formula	space group	functional	result
Ti3MoB4 (titanium molybdenum boride)	Pm	r2SCAN	nearest neighbours (B–B) 1.81 Å; nearest neighbours (Mo–B) 2.32 Å; nearest neighbours (Ti–B) 2.32 Å
BaLaCr2O8 (barium lanthanum chromium oxide)	C2	r2SCAN+U	nearest neighbours (Cr–O) 1.63 Å; nearest neighbours (La–O) 2.38 Å; nearest neighbours (Ba–O) 2.81 Å
CsSr2PuO5	Immm	r2SCAN+U	nearest neighbours (Pu–O) 2.12 Å; nearest neighbours (Sr–O) 2.44 Å; nearest neighbours (Cs–O) 3.24 Å
CoNi2AgN	P4/mmm	r2SCAN	nearest neighbours (Co–N) 1.88 Å; nearest neighbours (Ni–N) 1.92 Å; nearest neighbours (Ni–Ag) 2.69 Å
RbBa2MnCl8	P-1	r2SCAN+U+rVV10	nearest neighbours (Mn–Cl) 2.29 Å; nearest neighbours (Ba–Cl) 2.98 Å; nearest neighbours (Rb–Cl) 3.33 Å
BeBr2·H2O	Cmc2_1	r2SCAN+rVV10	nearest neighbours (O–H) 1.02 Å; nearest neighbours (Be–O) 1.70 Å; nearest neighbours (Be–Br) 2.11 Å
TaWSe4	Pm	r2SCAN+rVV10	nearest neighbours (W–Se) 2.54 Å; nearest neighbours (Ta–Se) 2.57 Å
Sc4CoPd2 intermetallic	R-3m	r2SCAN	nearest neighbours (Sc–Pd) 2.74 Å; nearest neighbours (Sc–Co) 2.76 Å
KFeRhSe3 (potassium iron rhodium selenide)	P-1	r2SCAN	nearest neighbours (Fe–Se) 2.39 Å; nearest neighbours (Rh–Se) 2.47 Å; nearest neighbours (K–Se) 3.27 Å
Ir2Cu3Zn4	C2/m	r2SCAN	nearest neighbours (Cu–Zn) 2.54 Å; nearest neighbours (Ir–Zn) 2.58 Å
barium disulfide (BaS2)	I4/mcm	r2SCAN+rVV10	nearest neighbours (S–S) 2.11 Å; nearest neighbours (Ba–S) 3.25 Å
HfPdSi (hafnium palladium silicide)	P-62m	r2SCAN	nearest neighbours (Pd–Si) 2.49 Å; nearest neighbours (Hf–Si) 2.73 Å
Y3Rh2Si2 (yttrium rhodium silicide)	Pbcm	r2SCAN	nearest neighbours (Rh–Si) 2.45 Å; nearest neighbours (Y–Rh) 2.85 Å; nearest neighbours (Y–Si) 2.94 Å
AgAu2Zn4 intermetallic	P2_1/m	r2SCAN	nearest neighbours (Zn–Zn) 2.45 Å; nearest neighbours (Au–Zn) 2.61 Å; nearest neighbours (Ag–Zn) 2.64 Å
CsCaSmCl6 (cesium calcium samarium chloride)	P-31c	r2SCAN+rVV10	nearest neighbours (Sm–Cl) 2.70 Å; nearest neighbours (Ca–Cl) 2.73 Å; nearest neighbours (Cs–Cl) 3.44 Å
Ba2PdAu3Bi4 intermetallic	P-4m2	r2SCAN+rVV10	nearest neighbours (Au–Bi) 2.77 Å; nearest neighbours (Pd–Bi) 2.83 Å; nearest neighbours (Ba–Pd) 3.67 Å
CrOF	Cmcm	r2SCAN+U+rVV10	nearest neighbours (Cr–F) 1.93 Å; nearest neighbours (Cr–O) 1.98 Å
Sc2FeSi2 (scandium iron silicide)	C2/m	r2SCAN	nearest neighbours (Fe–Si) 2.29 Å; nearest neighbours (Sc–Si) 2.75 Å
SnTlIF2	P2_1/m	r2SCAN+rVV10	nearest neighbours (Sn–F) 2.03 Å; nearest neighbours (Tl–F) 2.71 Å; nearest neighbours (Tl–I) 3.26 Å
Tl2Rh2US6 (thallium rhodium uranium sulfide)	C2/m	r2SCAN	nearest neighbours (Rh–S) 2.41 Å; nearest neighbours (U–S) 2.67 Å; nearest neighbours (Tl–S) 3.17 Å
Ba2Au4GaSi3 (barium gold gallium silicide)	P-4m2	r2SCAN	nearest neighbours (Au–Si) 2.61 Å; nearest neighbours (Au–Ga) 2.63 Å; nearest neighbours (Ba–Au) 3.46 Å
Ni3Ge2 (nickel germanide)	R-3m	r2SCAN	nearest neighbours (Ni–Ge) 2.37 Å
Y3CuAl3Ge2	P-62m	r2SCAN	nearest neighbours (Cu–Al) 2.63 Å; nearest neighbours (Al–Ge) 2.76 Å; nearest neighbours (Y–Cu) 2.82 Å
Mg2Rh5GaP2 (magnesium rhodium gallium phosphide)	P4/mbm	r2SCAN	nearest neighbours (Rh–P) 2.30 Å; nearest neighbours (Mg–P) 2.61 Å; nearest neighbours (Rh–Ga) 2.65 Å